compound, space group, theory, result
orthorhombic NiLaCa, Cmcm, HSE06, calculated band gap E_g 0.00 eV
PbSiO4, P2221, AM05, calculated E_g (direct) 1.625 eV